Q: What does r2SCAN with semicore states give for an O atom (bonded to 3 Ga at 1.81 to 1.90 Å) in amorphous In-Ga-O with In:Ga = 1:5 (defect-free, melt-quenched sample 5) (remark: such values missed their lab check; a learned potential made the glass)?
A: The C_Q(¹⁷O) is 5.87 MHz.